Calculations on a Si DB with three Si back bonds near the nitrided-SiO2/Si(001) interface (depth in Si = 1.4 Å, relative to interface 1) with HSE06 (remark: one site in one model) yield a net magnetic moment (spin only) in charge state 0 of 1 Bohr magnetons, a closest-neighbor bond length of the Si atom, to another Si, charge state 0 of 2.326 angstrom, a q_IAO(Si), charge state 0 of -0.03 e and a maximum Hirshfeld spin moment on a single atom (Si), charge state 0 of 0.58 Bohr magnetons.
Calculations on substitutional tantalum on the carbon site (Ta_C) in 3C-SiC (defect charge +3, off-center Ta resembling an interstitial next to a vacancy, scattering by free carriers excluded, 1e20 defects per cm³) with r2SCAN + T-matrix and Boltzmann transport (remark: this method missed its lab check on dopants that give free carriers; the defect's scattering is probably a little low; may not be converged in the phonon mesh) yield a phonon thermal conductivity kph at room temperature for a Casimir length of 20 nm of 22.9 W/mK, a phonon thermal conductivity kph at room temperature for a Casimir length of 100 nm of 38.9 W/mK and a phonon thermal conductivity kph at room temperature for a Casimir length of 1000 nm of 52.8 W/mK.
With r2SCAN, we obtain for Mo migration by the vacancy mechanism in CoSi2 (space group Fm-3m) (on Co's site, paired with a vacancy of Co) (remark: a structure wasn't relaxed in its final electronic state) a QTAIM charge of Mo in the ground-state configuration of 0.18 e, a magnetic moment of the molybdenum atom in the minimum-energy configuration of 0.0 Bohr magnetons, a defect relaxation volume in the ground state of 6.6 Å^3, a minimum Mo-Si distance in the ground state of 2.41 angstrom and a minimum Mo-Co distance in the ground state of 2.65 angstrom.
Calculations on gaseous MgH(NHMe) (name: hydrido(methylamido)magnesium) with CCSD(T)//ωB97X-D3(BJ) (remark: not checked against measurements) yield a vertical ionisation energy (VIE) of 8.10 eV, an IE_ad of 7.81 eV, an EA (adiabatic) of 0.21 eV and a VDE (anion) of 0.72 eV.
With rev-vdW-DF2//r2SCAN+rVV10, we obtain for the etch step (*Ge)2GeCl2 + HCl(g) → (*Ge)GeCl3 + *GeH (HCl breaking the Ge-Ge back bond; once the site has reacted with 1 HCl) on (2×1)-reconstructed Ge(100) carrying one Cl on every dimer atom (1.28 nm² slab cell) (remark: r2SCAN+rVV10 missed its lab check on barriers; includes the strain of a crowded layer) a forward activation barrier starting from the adsorbed reactant of 1.28 eV, a transition-state energy relative to the separated reactants of 1.11 eV, an energy barrier for the back reaction of 1.19 eV and an overall activation barrier (maximum energy increase from any state to a subsequent one) of 1.28 eV.
Calculations on a surface Si atom (bonded to 3 O, and to O of the adsorbate; 2.1 Å below the adsorbate-free surface's top heavy atom) beside reacted acetylacetone (enol) (turned into C6H11O2 (with CH3 from the slab, on Si)) on α-cristobalite SiO2(101) with a surface Si–CH3 density of 4.9 nm⁻² (coverage = 0.61/nm2) with r2SCAN on r2SCAN+rVV10 geometries (remark: other products may be lower) yield an atoms-in-molecules (AIM) charge on Si in the ground state of 3.23 e and a Bader atomic charge q(Si) in the core-hole final state, hole charge counted of 3.48 e.
Calculations on an O atom (bonded to 3 In and 1 Ga at 2.04 to 2.24 Å) in amorphous In-Ga-O with In:Ga = 2:1 (defect-free quenched configuration #2) with LAK on r2SCAN geometries (remark: such values missed their lab check; a learned potential made the glass; the sign means little, as η is near 1) yield a NQCC C_Q for ¹⁷O of 2.18 MHz.
Calculations on an O atom (bonded to 1 In, 1 Ga and 1 Zn; 2.95 Å from the defect) at interstitial H (charge -1; as H on metal; nearest metals Zn at 1.7 Å, In at 2.1 Å, Zn at 2.9 Å, In at 2.9 Å and Ga at 3.3 Å) in low-density non-crystalline InGaZnO4 (mass density 4.75 g/cm³) with r2SCAN (remark: such values missed their lab check; a learned potential made the glass; usually not the lowest form at this charge) yield a NQCC C_Q for ¹⁷O of 4.58 MHz and a ηQ of 0.36.
Calculations on gaseous IrH(PF3)4 (partial pressure 10 Pa in 100 Pa of N2) with unimolecular rate theory on r2SCAN-D4//PBE0-D3(BJ) (remark: the same calculation in ωB97M-V missed its lab check on main-group rates) yield an upper bound on the total one-step unimolecular decomposition rate constant, as log10(k/s⁻¹), at 100 °C of -4.4, an upper bound on the total one-step unimolecular decomposition rate constant, as log10(k/s⁻¹), at 200 °C of 0.8, an upper bound on the total one-step unimolecular decomposition rate constant, as log10(k/s⁻¹), at 300 °C of 4.3, an upper bound on the total one-step unimolecular decomposition rate constant, as log10(k/s⁻¹), at 400 °C of 6.2 and a lower bound on the temperature at which the total one-step unimolecular decomposition rate reaches 0.01 s⁻¹ of 140 °C.
With r2SCAN, we obtain for an O atom (neighbours Zn at 1.82 Å (which has 4 O), Zn at 1.89 Å (4 O), Zn at 1.91 Å (4 O); 2.63 Å from the defect) at an O vacancy (charge +2; the missing O was bonded to 1 Ga and 2 Zn; nearest metals Zn at 1.9 Å, Ga at 2.4 Å, Zn at 2.5 Å, Ga at 2.8 Å and Zn at 3.6 Å) in amorphous oxide with a metal composition of In:Ga:Zn = 1:3:6 (remark: not checked against measurements; a learned potential made the glass; without the cell's charged background, about 0.2 eV higher per unit of positive charge; with the core hole its sign may differ) an O 1s XPS binding energy shift (initial-state approximation) referenced to the mean of all O sites in the defect-free film of -0.80 eV and a ΔEB(O 1s, initial state) with respect to the same site in the defect-free cell of -0.86 eV.
With r2SCAN, we obtain for Si substituting for Ti at the coincidence interface of C54 TiSi2(001) with Ru(0001) (most stable site, one antisite atom per 0.79 nm², matched at 1:3 surface cells, rotated by 29.9°, Ru strained by 2% and 1.4%, with a the shortest axis and c the longest) (remark: an idealized interface, with no sites tried inside the Ru) a nearest-neighbor Si-Si separation around the Si antisite of 2.50 angstrom, a distance from the Si antisite atom to the nearest Ru atom of 2.50 angstrom, a distance from the Si antisite atom to the nearest Ti atom of 2.87 angstrom, a QTAIM charge of the Si antisite atom of 0.23 e and a volume of the Voronoi cell centered on the antisite Si atom of 14.0 Å^3.
Calculations on Se on O's site in monoclinic HfO2 (space group P21/c) (charge 0, on the O site with 3 Hf at 2.04 to 2.14 Å) with r2SCAN yield a Bader charge of one Hf atom 2.9 Å from the defect center of 2.63 e, a Bader charge of one O atom 3.0 Å from the defect center of -1.35 e, a Bader charge of one O atom 3.1 Å from the defect center of -1.30 e, a Bader charge of one Hf atom 3.2 Å from the defect center of 2.65 e, a Bader charge of one O atom 3.2 Å from the defect center of -1.30 e and a Bader charge of one Hf atom 3.4 Å from the defect center of 2.65 e.
With r2SCAN, we obtain for Pca2₁ ZrO2 with 6.25% Nd on cation sites, compensated by vacancies on 1.56% of O sites (biaxially strained (0%) (111) film, one Zr30Nd2O63 special quasi-random supercell, monodomain state, direction 1 the long axis and direction 3 the polar axis, with P measured from fluorite) (remark: not checked against measurements) a piezoelectric coefficient e33 of -1.45 C/m², a piezoelectric coefficient e31 of -1.76 C/m², a piezoelectric coefficient e32 of -1.85 C/m², a piezoelectric coefficient e15 of -0.30 C/m² and a piezoelectric coefficient e24 of 0.70 C/m².
With LAK, we obtain for V2AlC MAX phase (remark: not checked against measurements) a total Fermi surface area, summed over both spins of 26.5 Å⁻², a ⟨vF⟩ of 4.08 ×10⁵ m/s and a Fermi-level DOS per atom of 0.605 states/(eV atom).
With PBEsol, we obtain for Cl at the coincidence interface of Mo(110) with N-terminated wurtzite AlN(000-1) (one solute atom per 0.84 nm², matched at 6:5 surface cells, rotated by 19.5°, AlN strained by 1.4% and -0.6%) (remark: the same calculation in r2SCAN missed its lab check; an idealized interface, with no sites tried inside the AlN) a ΔW_sep per solute atom (Rice-Wang), solute on the Mo fracture surface, negative for embrittlement of -3.22 eV.
Calculations on an N atom (in H8NSi3; bonded to 3 Si, and to Al of the surface) of reacted trisilylamine (split into H8NSi3 (on Al and O) and H (on Al)) on bare α-Al2O3 (0001) substrate (coverage = 0.73/nm2) with r2SCAN ΔSCF on r2SCAN+rVV10 geometries (remark: not checked against measurements; other products may be lower) yield a shift in N 1s core ionisation energy relative to nitrogen attached to 3 Si in SiH3(NSi2H6) gas of -1.24 eV, a N 1s initial-state shift vs. N bound to 3 Si in SiH3(NSi2H6)(g) of -0.09 eV and a final-state contribution to the N 1s core-level shift relative to N bonded to 3 Si in gas-phase SiH3(NSi2H6) of -1.15 eV.